Simulation summary

We ran rev-vdW-DF2 on H₂O adsorbed on Ru(0001) in the presence of 1.3 preadsorbed ethylbenzene molecules per nm² (1.59 nm² cell, PhEt: ethylbenzene) and found that its d(O_ads–Ru_surf), shortest is 2.37 Å and its d_O–H of the adsorbed species is 0.99 Å.